Computed values

crystalline Ta3Nb on amorphous Al2O3 with 2 O/nm² between them
functional: r2SCAN with HSE06 band edges
remark: a learned potential made the glass; doubtful
hole barrier: 4.323 eV

In0.6875Al0.3125As/AlAs0.5Sb0.5 heterojunction on InP(110)
functional: HSE06 + spin-orbit coupling
electron barrier from the first layer into the second: 0.573 eV
hole barrier from the first layer into the second: -0.077 eV
calculated first layer's gap: 1.024 eV
calculated second layer's gap: 1.520 eV

Fm-3m VH2 (111) on Fm-3m HfO2 (111)
functional: r2SCAN+rVV10
shortest distance across: 1.91 Å
interface dipole: 0.32 eV

Pm-3m TiIr3 (100) on Cmcm TiSi2 (010)
functional: r2SCAN+rVV10
work of separation: 5.43 J/m²
shortest distance across: 2.32 Å
contact potential: -0.13 eV

P63/mmc Cr2AlC (0001) on I4/mcm W5Si3 (110)
functional: r2SCAN+rVV10
work of separation: 5.69 J/m²
shortest distance across: 2.49 Å
contact potential: 0.07 eV

β-AlGaO3/β-Al1.5Ga0.5O3 heterojunction on β-Al1.5Ga0.5O3(001)
functional: a dielectric-dependent hybrid + spin-orbit coupling
remark: this method failed a lab check: barrier for holes
hole barrier from the first layer into the second: 0.165 eV

amorphous Mg0.6Hf0.4O1.4 on GaN
functional: r2SCAN
remark: a learned potential made the glass
insulator density: 6.130 g/cm³
insulator's optical permittivity: 3.437

P63/mmc Ru (0001) on R-3m CaCN2 (01-12)
functional: r2SCAN+rVV10
shortest distance across: 2.28 Å
interface dipole: 2.18 eV

Fm-3m ZrN (100) on R-3c FeBO3 (10-14)
functional: r2SCAN+rVV10
remark: this method failed a lab check: work of separation
work of separation: 2.33 J/m²

Pt3La/a-ZrO2 interface
functional: r2SCAN
remark: a learned potential made the glass; this method failed a lab check: effective work function on HfO₂
effective work function: 4.231 eV

P6322 Ni3N (10-11)/P3121 Se (10-10) contact
functional: r2SCAN+rVV10 with HSE06 band edges
remark: this method failed a lab check: a barrier's change between two metals on one substrate
electron barrier: 1.27 eV
hole barrier: 0.31 eV

BaHf0.5Sn0.5O3/LaScO3 heterojunction on BaHf0.5Sn0.5O3(001)
functional: a dielectric-dependent hybrid + spin-orbit coupling
hole barrier from the first layer into the second: -0.485 eV
calculated first layer's gap: 6.440 eV
calculated second layer's gap: 5.989 eV

two-layer SiAs2
functional: r2SCAN+rVV10
work of separation: 0.295 J/m²
shear stiffness: 14.1 GPa/nm
gap between the layers' outermost nuclei: 1.445 Å

Fm-3m TiC (100) on Fm-3m Cu (111)
functional: r2SCAN+rVV10
work of separation: 2.46 J/m²
shortest distance across: 2.13 Å
contact potential: -0.34 eV

Fm-3m ScS (100) on Fddd BaAu2P4 (111)
functional: r2SCAN+rVV10
remark: this method failed a lab check: work of separation
work of separation: 1.06 J/m²

P4/nmm LaOBr(001) on Fm-3m Cu(100)
functional: r2SCAN+rVV10
remark: this method missed its lab check
electronic permittivity of the film along the normal: 4.27

Fm-3m LaS(100) on Fm-3m CdO(100)
functional: r2SCAN+rVV10
shortest distance across: 2.16 Å
interface dipole: -1.67 eV

P4/mmm TiAl (001) on Cmce Ba2PdF6 (100)
functional: r2SCAN+rVV10
remark: this method failed a lab check: work of separation
work of separation: 1.58 J/m²

CoSi2(001)/Si(001) interface, sevenfold-coordinated structure, with Y substituted for Co, 1.69×10¹⁴ per cm²
functional: r2SCAN
remark: another sort of site lies lower; a lone dopant may differ; an idealized interface; this method failed its lab check
shift of the electron barrier (doped less clean): -0.35 eV

NbNi on amorphous Al2O3
functional: r2SCAN with HSE06 band edges
remark: a learned potential made the glass; doubtful
hole barrier: 4.471 eV

Cd deposited on In2AsP (001)
functional: r2SCAN
interface energy: 0.47 J/m²

Pmc21 InGaN2(010) [wurtzite (10-10)] on Pna21 MgGeN2(010)
functional: r2SCAN+rVV10
work of separation: 1.84 J/m²
shortest distance across: 1.88 Å
interface dipole: -0.02 eV

indium replacing silicon at the interface between NiSi2(110) and Si(110), 1.59×10¹⁴ per cm²
functional: r2SCAN
remark: an idealized interface; this method failed its lab check
energy relative to the main interface site (in place of Si, in the interior of NiSi2): 0.31 eV

Fm-3m ThSe (100) on P21/m Pt6Si5 (001)
functional: r2SCAN+rVV10
work of separation: 2.64 J/m²
shortest distance across: 2.77 Å
contact potential: -2.54 eV

Pm-3m SrTiO3 (100) on Fm-3m MnSe (100)
functional: r2SCAN+rVV10
work of separation: 1.12 J/m²
shortest distance across: 2.27 Å
interface dipole: -3.36 eV

Im-3m Ir3Ge7 (100)/Imma Zn2SnO4 (001) [spinel (100)] contact
functional: r2SCAN+rVV10 with HSE06 band edges
remark: this method failed a lab check: a barrier's change between two metals on one substrate
electron barrier: -0.05 eV
hole barrier: 2.87 eV

P213 PdGa(110) on P3121 GeO2(10-11)
functional: r2SCAN+rVV10 with HSE06 band edges
remark: this method failed a lab check: a barrier's change between two metals on one substrate
electron barrier: 0.84 eV
hole barrier: 4.60 eV

Pm-3m VIr3 (111) on P63/mmc Os (0001)
functional: r2SCAN+rVV10
work of separation: 6.61 J/m²
shortest distance across: 2.66 Å
contact potential: -0.03 eV

CdS0.5625Se0.4375/Zn0.1875Mg0.8125S0.625Te0.375 on InP(001)
functional: HSE06 + spin-orbit coupling
electron barrier from the first layer into the second: 1.393 eV
hole barrier from the first layer into the second: -0.411 eV
calculated first layer's gap: 1.697 eV
calculated second layer's gap: 2.679 eV

ZnTe/In0.125Al0.125Ga0.75Sb on Al0.75Ga0.25Sb(110)
functional: HSE06 + spin-orbit coupling
hole barrier from the first layer into the second: -0.744 eV
calculated first layer's gap: 1.871 eV
calculated second layer's gap: 0.609 eV

P-6m2 MoP (10-10) on I4/mmm Ba2HfS4 (001)
functional: r2SCAN+rVV10
shortest distance across: 2.14 Å
interface dipole: 2.49 eV

two-layer Zr2PS2
functional: r2SCAN+rVV10
remark: this method failed a lab check: work of separation
work of separation: 0.324 J/m²